Simulation summary

[HSE06-D3(BJ)//r²SCAN+rVV10] amorphous SiO2 with 4.1 OH per nm², etch step (*O)2Si(OH)2 + HF(g) → (*O)2SiF(OH) + H2O(g) (HF replacing OH, with a neighbouring group of the surface as the proton's relay), at a site where one Si atom starts bonded to O at 1.60, O at 1.63, O at 1.64, O at 1.64 Å, 1.45 nm² cell (remark: not checked against measurements; a better way to the gas may need less; one patch of a glass that a learned potential made; one site of one small amorphous model; the surface is metastable, as it has a lower form): desorption energy of the product molecule = 0.16 eV
[HSE06-D3(BJ)//r²SCAN+rVV10 with a ωB97M-V cluster correction] Cl-terminated Si(100)-(2×1), one Cl per dimer atom, etch step (*Si)2(*SiCl)Si• + Br2(g) → (*Si)2(*SiCl)SiBr + Br(g) (the dangling bond taking Br from Br2), 1.18 nm² slab cell (remark: not checked against measurements): desorption energy of the product molecule = 0.17 eV
[HSE06-D3(BJ)//r²SCAN+rVV10] adsorbate-free amorphous HfO₂, etch step *OH + *OH → *O + H2O(g) (H2O forming from OH and a neighbouring OH; once the site has reacted with 2 HCl), 1.19 nm² slab cell (remark: not checked against measurements; a better way to the gas may need less; one patch of a glass that a learned potential made): desorption energy of the product molecule = 1.15 eV
[HSE06-D3(BJ)//r²SCAN+rVV10 with a ωB97M-V cluster correction] (100) surface of Si₀.₅Ge₀.₅ in the 2×1 reconstruction with one H at each end of every dimer, etch step (*Ge)2(*SiH)GeH + Br(g) → (*Ge)2(*SiH)Ge• + HBr(g) (Br• taking H), A_cell = 1.22 nm² (remark: not checked against measurements; one random arrangement of the alloy): desorption energy E_des of the volatile product = 0.19 eV
[RPBE//r²SCAN+rVV10] Ru(0001) whose terrace holds 6.0 Cl atoms per nm², etch step *RuCl2 + *Cl → RuCl3(g) (the Ru is an adatom, and takes Cl from the terrace), 1.01 nm² slab cell (remark: not checked against measurements; the open-shell product is less sure; the product is barely a minimum): desorption energy of the product molecule = 2.04 eV
[rev-vdW-DF2//r²SCAN+rVV10] α-Al₂O₃(0001), hydroxylated, 15.3 bridging OH groups/nm², reaction O-H* + Ir(acac)3 → O-Ir(acac)2* + Hacac (first ligand exchange), in-plane supercell area 1.37 nm² (remark: not checked against measurements): desorption energy E_des (gaseous product) = 1.38 eV
[rev-vdW-DF2//r²SCAN+rVV10] β-Si₃N₄(0001) bearing 6.0 NH₂ groups and 6.0 NH groups per nm², reaction N-H* + MoCl5 → N-MoCl4* + HCl (first ligand exchange), in-plane supercell area 1.50 nm² (remark: not checked against measurements; includes a rearrangement after desorption; other bonds change too): desorption energy E_des (gaseous product) = -0.74 eV
[HSE06-D3(BJ)//r²SCAN+rVV10] fluorinated β-Ga2O3(010), with 11.6 F per nm², ligand transfer F* + SiHCl(CH3)2 → Cl* + SiHF(CH3)2, which hands Cl to a top Ga atom (originally bonded to 3 F and 2 O), 1.37 nm² cell (remark: not checked against measurements; includes a rearrangement after desorption; the ligand ends on another atom; the surface is metastable, as it has a lower form): desorption energy of the product molecule = -0.23 eV